{"formula": "Br–Ta pair (neutral atoms, isolated)", "case": "lowest state identified, spin-unrestricted SCF", "xc": "scalar-relativistic r²SCAN", "remark": "spin-contaminated, so the true ground state's may differ", "net number of unpaired spins at a separation of 1.3 Å": 0.00, "net number of unpaired spins at a separation of 1.4 Å": 0.00, "net number of unpaired spins at a separation of 1.5 Å": 0.00, "net number of unpaired spins at a separation of 1.6 Å": 0.00, "net number of unpaired spins at a separation of 1.8 Å": 0.00}
{"formula": "an isolated pair of neutral C and Ag atoms", "case": "lowest electronic state found, spin-unrestricted", "xc": "scalar-relativistic LDA", "remark": "unlike r2SCAN's", "net number of unpaired spins at a separation of 1.6 Å": 1, "net number of unpaired spins at a separation of 1.8 Å": 1}
{"formula": "F–Ta pair (neutral atoms, isolated)", "case": "lowest state identified, spin-unrestricted SCF", "xc": "scalar-relativistic PBE0", "remark": "unlike r2SCAN's", "net number of unpaired spins at a separation of 0.9 Å": 2, "net number of unpaired spins at a separation of 1 Å": 2, "net number of unpaired spins at a separation of 1.1 Å": 2, "net number of unpaired spins at a separation of 1.2 Å": 2, "net number of unpaired spins at a separation of 1.3 Å": 2, "net number of unpaired spins at a separation of 1.4 Å": 2}
{"formula": "O–Si pair (neutral atoms, isolated)", "case": "lowest state identified, spin-unrestricted SCF", "xc": "scalar-relativistic Hartree-Fock", "remark": "unlike r2SCAN's", "net number of unpaired spins at a separation of 0.8 Å": 2}
{"formula": "Cu–Mo pair (neutral atoms, isolated)", "case": "lowest state identified, spin-unrestricted SCF", "xc": "scalar-relativistic r²SCAN", "net number of unpaired spins at a separation of 2.2 Å": 5}
{"formula": "Mg–Tl pair (neutral atoms, isolated)", "case": "lowest state identified, spin-unrestricted SCF", "xc": "scalar-relativistic ωB97M-V", "remark": "unlike r2SCAN's", "net number of unpaired spins at a separation of 1.8 Å": 1}
{"formula": "homonuclear pair of neutral iron atoms in isolation", "case": "lowest state identified, spin-unrestricted SCF", "xc": "scalar-relativistic Hartree-Fock", "remark": "unlike r2SCAN's", "net number of unpaired spins at a separation of 0.25 Å": 4, "net number of unpaired spins at a separation of 1.1 Å": 0.00, "net number of unpaired spins at a separation of 1.4 Å": 2, "net number of unpaired spins at a separation of 1.5 Å": 2, "net number of unpaired spins at a separation of 1.6 Å": 8, "net number of unpaired spins at a separation of 1.8 Å": 8}
{"formula": "B–Ta pair (neutral atoms, isolated)", "case": "lowest state identified, spin-unrestricted SCF", "xc": "scalar-relativistic CCSD(T)", "remark": "unlike r2SCAN's", "net number of unpaired spins at a separation of 0.25 Å": 2, "net number of unpaired spins at a separation of 0.35 Å": 2, "net number of unpaired spins at a separation of 0.7 Å": 2, "net number of unpaired spins at a separation of 0.8 Å": 2, "net number of unpaired spins at a separation of 1.8 Å": 2}
{"formula": "P–Y pair (neutral atoms, isolated)", "case": "lowest state identified, spin-unrestricted SCF", "xc": "scalar-relativistic MP2", "remark": "less sure, as one determinant describes the pair poorly; unlike r2SCAN's", "net number of unpaired spins at a separation of 1.4 Å": 0.00}
{"formula": "Ag–In pair (neutral atoms, isolated)", "case": "lowest state identified, spin-unrestricted SCF", "xc": "scalar-relativistic r²SCAN", "net number of unpaired spins at a separation of 1.5 Å": 2, "net number of unpaired spins at a separation of 1.6 Å": 0.00, "net number of unpaired spins at a separation of 1.8 Å": 0.00, "net number of unpaired spins at a separation of 2 Å": 0.00, "net number of unpaired spins at a separation of 2.2 Å": 0.00, "net number of unpaired spins at a separation of 2.4 Å": 0.00}
{"formula": "C–S pair (neutral atoms, isolated)", "case": "lowest state identified, spin-unrestricted SCF", "xc": "scalar-relativistic r²SCAN", "net number of unpaired spins at a separation of 0.8 Å": 0.00, "net number of unpaired spins at a separation of 0.9 Å": 0.00, "net number of unpaired spins at a separation of 1 Å": 0.00, "net number of unpaired spins at a separation of 1.1 Å": 0.00, "net number of unpaired spins at a separation of 1.2 Å": 0.00, "net number of unpaired spins at a separation of 1.3 Å": 0.00}
{"formula": "an isolated pair of neutral O and Rh atoms", "case": "lowest electronic state found, spin-unrestricted", "xc": "scalar-relativistic ωB97M-V", "remark": "unlike r2SCAN's", "net number of unpaired spins at a separation of 1.1 Å": 1}
{"formula": "an isolated pair of neutral Co and Mo atoms", "case": "lowest electronic state found, spin-unrestricted", "xc": "scalar-relativistic PBE0", "remark": "unlike r2SCAN's", "net number of unpaired spins at a separation of 0.6 Å": 3}
{"formula": "an isolated pair of neutral La and Lu atoms", "case": "lowest electronic state found, spin-unrestricted", "xc": "scalar-relativistic ωB97M-V", "remark": "unlike r2SCAN's", "net number of unpaired spins at a separation of 0.6 Å": 2, "net number of unpaired spins at a separation of 0.7 Å": 2, "net number of unpaired spins at a separation of 1.8 Å": 0.00, "net number of unpaired spins at a separation of 2.4 Å": 0.00, "net number of unpaired spins at a separation of 2.6 Å": 0.00}
{"formula": "an isolated pair of neutral Cu and Ba atoms", "case": "lowest electronic state found, spin-unrestricted", "xc": "scalar-relativistic r²SCAN", "net number of unpaired spins at a separation of 0.3 Å": 1, "net number of unpaired spins at a separation of 0.35 Å": 1, "net number of unpaired spins at a separation of 0.4 Å": 1, "net number of unpaired spins at a separation of 0.45 Å": 3, "net number of unpaired spins at a separation of 0.5 Å": 5, "net number of unpaired spins at a separation of 0.6 Å": 3}
{"formula": "Nb–Au pair (neutral atoms, isolated)", "case": "lowest state identified, spin-unrestricted SCF", "xc": "scalar-relativistic r²SCAN", "net number of unpaired spins at a separation of 1.4 Å": 4, "net number of unpaired spins at a separation of 1.5 Å": 4, "net number of unpaired spins at a separation of 1.6 Å": 4, "net number of unpaired spins at a separation of 1.8 Å": 4, "net number of unpaired spins at a separation of 2 Å": 4, "net number of unpaired spins at a separation of 2.2 Å": 4}
{"formula": "an isolated pair of neutral Ni and Sn atoms", "case": "lowest electronic state found, spin-unrestricted", "xc": "scalar-relativistic ωB97M-V", "remark": "unlike r2SCAN's", "net number of unpaired spins at a separation of 0.35 Å": 0.00, "net number of unpaired spins at a separation of 2.2 Å": 2}
{"formula": "Ca–Ba pair (neutral atoms, isolated)", "case": "lowest state identified, spin-unrestricted SCF", "xc": "scalar-relativistic CCSD(T)", "remark": "unlike r2SCAN's", "net number of unpaired spins at a separation of 1 Å": 2, "net number of unpaired spins at a separation of 1.4 Å": 2}
{"formula": "Na–Br pair (neutral atoms, isolated)", "case": "lowest state identified, spin-unrestricted SCF", "xc": "scalar-relativistic r²SCAN", "net number of unpaired spins at a separation of 0.5 Å": 0.00, "net number of unpaired spins at a separation of 0.6 Å": 0.00, "net number of unpaired spins at a separation of 0.7 Å": 0.00, "net number of unpaired spins at a separation of 0.8 Å": 0.00, "net number of unpaired spins at a separation of 0.9 Å": 0.00, "net number of unpaired spins at a separation of 1 Å": 0.00}
{"formula": "an isolated pair of neutral V and Ge atoms", "case": "lowest electronic state found, spin-unrestricted", "xc": "scalar-relativistic r²SCAN", "net number of unpaired spins at a separation of 0.6 Å": 1, "net number of unpaired spins at a separation of 0.7 Å": 1, "net number of unpaired spins at a separation of 0.8 Å": 1, "net number of unpaired spins at a separation of 0.9 Å": 1, "net number of unpaired spins at a separation of 1 Å": 1, "net number of unpaired spins at a separation of 1.1 Å": 3}
{"formula": "Be–Tl pair (neutral atoms, isolated)", "case": "lowest state identified, spin-unrestricted SCF", "xc": "scalar-relativistic PBE0", "remark": "unlike r2SCAN's", "net number of unpaired spins at a separation of 1.8 Å": 1}
{"formula": "N–Kr pair (neutral atoms, isolated)", "case": "lowest state identified, spin-unrestricted SCF", "xc": "scalar-relativistic r²SCAN", "remark": "spin-contaminated, so the true ground state's may differ", "net number of unpaired spins at a separation of 0.3 Å": 1, "net number of unpaired spins at a separation of 0.35 Å": 1}
{"formula": "Te–La pair (neutral atoms, isolated)", "case": "lowest state identified, spin-unrestricted SCF", "xc": "scalar-relativistic r²SCAN", "net number of unpaired spins at a separation of 0.35 Å": 3, "net number of unpaired spins at a separation of 0.4 Å": 1, "net number of unpaired spins at a separation of 0.45 Å": 1, "net number of unpaired spins at a separation of 0.5 Å": 1, "net number of unpaired spins at a separation of 0.6 Å": 3, "net number of unpaired spins at a separation of 0.7 Å": 1}
{"formula": "Sr–Y pair (neutral atoms, isolated)", "case": "lowest state identified, spin-unrestricted SCF", "xc": "scalar-relativistic r²SCAN", "net number of unpaired spins at a separation of 1.3 Å": 3, "net number of unpaired spins at a separation of 1.4 Å": 3, "net number of unpaired spins at a separation of 1.5 Å": 3, "net number of unpaired spins at a separation of 1.6 Å": 3, "net number of unpaired spins at a separation of 1.8 Å": 3, "net number of unpaired spins at a separation of 2 Å": 3}
{"formula": "Cl–Cr pair (neutral atoms, isolated)", "case": "lowest state identified, spin-unrestricted SCF", "xc": "scalar-relativistic MP2", "remark": "unlike r2SCAN's", "net number of unpaired spins at a separation of 0.8 Å": 1, "net number of unpaired spins at a separation of 0.9 Å": 1}
{"formula": "In–Pt pair (neutral atoms, isolated)", "case": "lowest state identified, spin-unrestricted SCF", "xc": "scalar-relativistic r²SCAN", "net number of unpaired spins at a separation of 1.1 Å": 1, "net number of unpaired spins at a separation of 1.2 Å": 1, "net number of unpaired spins at a separation of 1.3 Å": 1, "net number of unpaired spins at a separation of 1.4 Å": 1, "net number of unpaired spins at a separation of 1.5 Å": 1, "net number of unpaired spins at a separation of 1.6 Å": 1}
{"formula": "Fe–In pair (neutral atoms, isolated)", "case": "lowest state identified, spin-unrestricted SCF", "xc": "scalar-relativistic r²SCAN", "remark": "spin-contaminated, so the true ground state's may differ", "net number of unpaired spins at a separation of 0.45 Å": 1, "net number of unpaired spins at a separation of 0.9 Å": 1, "net number of unpaired spins at a separation of 1.2 Å": 1, "net number of unpaired spins at a separation of 1.3 Å": 1, "net number of unpaired spins at a separation of 1.4 Å": 1, "net number of unpaired spins at a separation of 1.5 Å": 3}
{"formula": "Ar–Zr pair (neutral atoms, isolated)", "case": "lowest state identified, spin-unrestricted SCF", "xc": "scalar-relativistic CCSD(T)", "remark": "unlike r2SCAN's", "net number of unpaired spins at a separation of 2.4 Å": 2, "net number of unpaired spins at a separation of 2.6 Å": 2, "net number of unpaired spins at a separation of 2.8 Å": 2, "net number of unpaired spins at a separation of 3 Å": 2}
{"formula": "Rb–Cs pair (neutral atoms, isolated)", "case": "lowest state identified, spin-unrestricted SCF", "xc": "scalar-relativistic ωB97M-V", "remark": "unlike r2SCAN's", "net number of unpaired spins at a separation of 1.3 Å": 2, "net number of unpaired spins at a separation of 1.5 Å": 0.00}
{"formula": "Al–K pair (neutral atoms, isolated)", "case": "lowest state identified, spin-unrestricted SCF", "xc": "scalar-relativistic LDA", "remark": "unlike r2SCAN's", "net number of unpaired spins at a separation of 0.15 Å": 0.00, "net number of unpaired spins at a separation of 0.5 Å": 2, "net number of unpaired spins at a separation of 0.6 Å": 2, "net number of unpaired spins at a separation of 0.7 Å": 2, "net number of unpaired spins at a separation of 0.8 Å": 2}
{"formula": "N–Nb pair (neutral atoms, isolated)", "case": "lowest state identified, spin-unrestricted SCF", "xc": "scalar-relativistic MP2", "remark": "less sure, as one determinant describes the pair poorly; unlike r2SCAN's", "net number of unpaired spins at a separation of 0.8 Å": 2}
{"formula": "Fe–Ta pair (neutral atoms, isolated)", "case": "lowest state identified, spin-unrestricted SCF", "xc": "scalar-relativistic MP2", "remark": "unlike r2SCAN's", "net number of unpaired spins at a separation of 0.4 Å": 3}